Calculated properties

Formula	Symmetry	Case	Functional	Remark	Result	experiment
Zn5CdO6	#156	-	PBE0@PBE	-	theoretical widest gap near the Fermi level 2.548 eV; theoretical gap between filled and empty levels 2.548 eV	-
LiBiO3 (lithium bismuthate)	#148	-	vdW-DF-cx	-	formation energy -1.25 eV/atom	-
MoN (molybdenum mononitride)	#194	neutral nitrogen-site vacancy (V_{N}), 32-atom host supercell	DFT (PBE)	-	density of states within about 0.4 eV of the Fermi level 0.441 states/eV per atom	-
Zr2N2O	#8	-	HSE06@PBE	-	theoretical band gap 2.92 eV	-
h-gallium telluride	-	2D slab, 1 ML	PBE+D3(BJ)	-	cleavage energy 0.30 J/m2	-
In2CN	#166	neutral carbon-site vacancy (V_{C}), 28-atom host supercell	DFT (PBE)	-	mean outward shift of the defect site's first shell of neighbours 0.097 Å; largest shift of a host atom 0.098 Å	-
BiScSb2Te6	-	neutral tellurium-site vacancy (V_{Te}) (site 2 of 6) in a sheet, 20-atom host supercell	HSE06 hybrid DFT	doubtful	ionization potential 5.09 eV	-
AlBiSc2O6	#146	-	DFT (PBE)	-	hole mass (harmonic mean over directions) 3.200 m_e	-
CoNiGeSi	Pmm2	-	PET-OMat-S (machine-learned potential)	doubtful: it relaxed to a cell whose proportions differ from the given one's by over 8%	shear modulus (Hill average) 43.53 GPa; Young's modulus (Hill average) 120.0 GPa; Poisson's ratio (Hill average) 0.378; longitudinal speed of sound in a polycrystal 5.484 km/s; transverse speed of sound in a polycrystal 2.427 km/s; elastic Debye temperature 353.6 K	-
SrCaTi2O6	I-42m	-	DFT (PBE)	-	mean electronic relative permittivity 6.228; long-wavelength refractive index (mean over directions) 2.496; birefringence (extraordinary less ordinary index) 0.012	-
PdYGe	#216	(110) face, thickness t = 11.4 Å	DFT (PBE)	-	mean distance to the nearest neighbour 2.676 Å; distance between the film's outermost nuclei 9.078 Å; shortest distance between two atoms 2.564 Å	-
PtTe	R-3m	-	DFT (PBE)	-	density of states within about 0.2 eV of the Fermi level 0.470 states/eV per atom; mean Fermi velocity 7.935 10⁵ m/s	-
Zn4S2SeTe	#160	neutral sulfur-site vacancy (V_{S}) (site 2 of 2), 32-atom host supercell	DFT (PBE)	-	mean outward shift of the defect site's first shell of neighbours -0.028 Å; largest shift of a host atom 0.685 Å	-
Cd2Zn3S4Se	R3m	-	DFT (PBEsol)	-	bulk modulus 67 GPa	-
ordered NbSe1.5Te0.5	#156	bismuth substitutional on selenium (Bi_{Se}) (site 3 of 3), doped with 16.7% bismuth	rev-vdW-DF2	doubtful: the average over energy may be far from the value at the Fermi level itself, and can even change the other way	density of states within about 0.4 eV of the Fermi level 0.723 states/eV per atom	-
Al2Ti5C3 MAX phase	-	niobium substitutional on titanium (Nb_{Ti}) (site 1 of 3), doped with 20% niobium	AM05	-	density of states within about 0.4 eV of the Fermi level 0.370 states/eV per atom	-
zinc-blende BP	F-43m	(110) surface, 6.4 Å film	r2SCAN+rVV10	-	ionization potential 5.99 eV	-
In3P2As	#25	-	r2SCAN meta-GGA	-	theoretical widest gap near the Fermi level 0.666 eV; theoretical gap between filled and empty levels 0.666 eV	-
MoGeSi	#107	(110) face, thickness t = 9.2 Å	DFT (PBEsol)	-	theoretical band gap 0.00 eV	-
BiPO4 (bismuth phosphate)	#63	(100) face, thickness t = 10.5 Å	WC	-	electron affinity 4.15 eV	-
orthorhombic barium chloride	#62	(010) face, thickness t = 9.4 Å	HSE06@PBE	-	ionization potential 7.86 eV	-
PtCoFe2	#71	(010) face, thickness t = 8.5 Å	DFT (PBE)	-	surface energy 1.92 J/m2	-
Tl3NS3	#160	-	PET-MAD-S 1.6 (machine-learned potential)	-	bulk modulus 21 GPa	-
Ta2O5 (tantalum pentoxide)	#65	(010) face, thickness t = 19.3 Å	HSE06@PBE	-	theoretical band gap 2.82 eV	bulk Ta2O5 (phase not stated): band gap = 4.0 eV (approximate)